DFT results

model 2 of an O vacancy with added 2 H near the a-SiO₂/a-InGaZnO₄ interface, 1.2 Å into the a-InGaZnO₄ from interface 1; HISS (remark: one site in one model; one charge is only metastable; the glass itself may hold the carrier; the passivant doesn't stay bonded at the defect; the defect moves or rebonds away from this site; includes a wider rearrangement of the stack; an unsure charge correction; the same calculation in HSE06 missed its lab check); (+4/+2) charge transition level above the VBM of amorphous InGaZnO₄: 3.92 eV